With r²SCAN, we obtain for LaSc$_5$Ag$_4$ (P4/mmm, tetragonal) an imaginary part of the interband dielectric function at 0.5 eV of 70, an imaginary part of the interband dielectric function at 0.75 eV of 38, an imaginary part of the interband dielectric function at 1 eV of 23, an imaginary part of the interband dielectric function at 1.25 eV of 17, an imaginary part of the interband dielectric function at 1.5 eV of 15 and an imaginary part of the interband dielectric function at 2 eV of 11. With r²SCAN, we obtain for SrPtZn$_2$Ge (Imm2, orthorhombic) an imaginary part of the interband dielectric function at 3 eV of 8.4 and an imaginary part of the interband dielectric function at 5 eV of 6.5. With r²SCAN, we obtain for HfPdAu (C2/m, monoclinic) an imaginary part of the interband dielectric function at 3 eV of 15 and an imaginary part of the interband dielectric function at 5 eV of 15. With r²SCAN, we obtain for Ba6ON2F3 (C2/m) an imaginary part of the interband dielectric function at 3 eV of 1.8 and an imaginary part of the interband dielectric function at 5 eV of 4.0. Calculations on Ca4IrPt (C2/c) with r²SCAN yield an imaginary part of the interband dielectric function at 3 eV of 7.5 and an imaginary part of the interband dielectric function at 5 eV of 5.4. With r²SCAN, we obtain for Y$_6$AsP$_3$S$_2$ (C2/m, monoclinic) an imaginary part of the interband dielectric function at 3 eV of 7.7 and an imaginary part of the interband dielectric function at 5 eV of 8.1. Calculations on Y3Pd5Si (Imma) with r²SCAN yield an imaginary part of the interband dielectric function at 3 eV of 11 and an imaginary part of the interband dielectric function at 5 eV of 6.9. Calculations on FeRu$_3$Si$_2$ (P4/mmm, tetragonal) with r²SCAN yield an imaginary part of the interband dielectric function at 3 eV of 18 and an imaginary part of the interband dielectric function at 5 eV of 8.6. Calculations on AgIn$_4$SnS$_8$ (R3m, rhombohedral) with r²SCAN yield an imaginary part of the interband dielectric function at 3 eV of 3.4 and an imaginary part of the interband dielectric function at 5 eV of 10. With r²SCAN, we obtain for V$_8$N (P4$_2$/mnm, tetragonal) an imaginary part of the interband dielectric function at 0.5 eV of 82, an imaginary part of the interband dielectric function at 0.75 eV of 46, an imaginary part of the interband dielectric function at 1 eV of 40, an imaginary part of the interband dielectric function at 1.25 eV of 36, an imaginary part of the interband dielectric function at 1.5 eV of 33 and an imaginary part of the interband dielectric function at 2 eV of 24. Calculations on Ti$_{10}$Sb$_6$P (P$\bar{3}$1m, trigonal) with r²SCAN yield an imaginary part of the interband dielectric function at 3 eV of 12 and an imaginary part of the interband dielectric function at 5 eV of 12. Calculations on Y$_2$Ir$_2$Ga (C2/c, monoclinic) with r²SCAN yield an imaginary part of the interband dielectric function at 3 eV of 14 and an imaginary part of the interband dielectric function at 5 eV of 7.2. With r²SCAN, we obtain for K$_3$Zn$_2$F$_9$ (P$\bar{3}$m1, trigonal) an imaginary part of the interband dielectric function at 0.5 eV of 22, an imaginary part of the interband dielectric function at 0.75 eV of 3.1, an imaginary part of the interband dielectric function at 1 eV of 1.7, an imaginary part of the interband dielectric function at 1.25 eV of 1.8, an imaginary part of the interband dielectric function at 1.5 eV of 1.8 and an imaginary part of the interband dielectric function at 2 eV of 0.69. Calculations on Sr$_2$MgAg$_3$Al$_4$ (P$\bar{4}$m2, tetragonal) with r²SCAN yield an imaginary part of the interband dielectric function at 3 eV of 7.7 and an imaginary part of the interband dielectric function at 5 eV of 3.7. Calculations on Sc2Mg2AuCd3 (P-4m2) with r²SCAN yield an imaginary part of the interband dielectric function at 0.5 eV of 42, an imaginary part of the interband dielectric function at 0.75 eV of 46, an imaginary part of the interband dielectric function at 1 eV of 40, an imaginary part of the interband dielectric function at 1.25 eV of 25, an imaginary part of the interband dielectric function at 1.5 eV of 15 and an imaginary part of the interband dielectric function at 2 eV of 9.8. Calculations on LaYPTe (R3m, rhombohedral) with r2SCAN+rVV10 yield an imaginary part of the interband dielectric function at 3 eV of 6.6 and an imaginary part of the interband dielectric function at 5 eV of 8.0. With r²SCAN, we obtain for Hf$_4$C$_2$AsP (P$\bar{6}$m2, hexagonal) an imaginary part of the interband dielectric function at 0.5 eV of 17, an imaginary part of the interband dielectric function at 0.75 eV of 6.8, an imaginary part of the interband dielectric function at 1 eV of 5.3, an imaginary part of the interband dielectric function at 1.25 eV of 7.2, an imaginary part of the interband dielectric function at 1.5 eV of 11 and an imaginary part of the interband dielectric function at 2 eV of 13. Calculations on W$_5$Sb$_4$ (I4/m, tetragonal) with r²SCAN yield an imaginary part of the interband dielectric function at 3 eV of 15 and an imaginary part of the interband dielectric function at 5 eV of 14. With r²SCAN, we obtain for Mg5In2Ga2 (Cmce) an imaginary part of the interband dielectric function at 0.5 eV of 162, an imaginary part of the interband dielectric function at 0.75 eV of 98, an imaginary part of the interband dielectric function at 1 eV of 56, an imaginary part of the interband dielectric function at 1.25 eV of 45, an imaginary part of the interband dielectric function at 1.5 eV of 37 and an imaginary part of the interband dielectric function at 2 eV of 21. With r²SCAN, we obtain for LaTaNbGe$_2$ (I$\bar{4}$m2, tetragonal) an imaginary part of the interband dielectric function at 0.5 eV of 25, an imaginary part of the interband dielectric function at 0.75 eV of 21, an imaginary part of the interband dielectric function at 1 eV of 16, an imaginary part of the interband dielectric function at 1.25 eV of 20, an imaginary part of the interband dielectric function at 1.5 eV of 24 and an imaginary part of the interband dielectric function at 2 eV of 23. With r2SCAN+rVV10, we obtain for ScSbTe (I4/mmm, tetragonal) an imaginary part of the interband dielectric function at 0.5 eV of 26, an imaginary part of the interband dielectric function at 0.75 eV of 10, an imaginary part of the interband dielectric function at 1 eV of 17, an imaginary part of the interband dielectric function at 1.25 eV of 13, an imaginary part of the interband dielectric function at 1.5 eV of 19 and an imaginary part of the interband dielectric function at 2 eV of 16. Calculations on ordered Ta$_{0.5}$Nb$_{0.5}$GeAs (P4mm, tetragonal) with r²SCAN yield an imaginary part of the interband dielectric function at 0.5 eV of 12, an imaginary part of the interband dielectric function at 0.75 eV of 11, an imaginary part of the interband dielectric function at 1 eV of 17, an imaginary part of the interband dielectric function at 1.25 eV of 15, an imaginary part of the interband dielectric function at 1.5 eV of 17 and an imaginary part of the interband dielectric function at 2 eV of 17. Calculations on Ti$_5$NbC$_6$ (C2/m, monoclinic) with r²SCAN yield an imaginary part of the interband dielectric function at 3 eV of 25 and an imaginary part of the interband dielectric function at 5 eV of 11. Calculations on Zr$_2$MoIr (Fm$\bar{3}$m, cubic) with r²SCAN yield an imaginary part of the interband dielectric function at 0.5 eV of 42, an imaginary part of the interband dielectric function at 0.75 eV of 23, an imaginary part of the interband dielectric function at 1 eV of 24, an imaginary part of the interband dielectric function at 1.25 eV of 23, an imaginary part of the interband dielectric function at 1.5 eV of 23 and an imaginary part of the interband dielectric function at 2 eV of 24.